Calculated properties

With HSE06, we obtain for BiSbTe3 in Cm a calculated band-gap energy of 0.36 eV. With MACE-MPA-0 (machine-learned potential), we obtain for Ta2HfC2Si in P-3m1, trigonal a shear modulus (VRH average) of 73.52 GPa, a Young's modulus E in the Hill approximation of 196.2 GPa, a C11 of 353.9 GPa, a C12 of 138.7 GPa, a C13 of 142.2 GPa and a C33 of 250.9 GPa.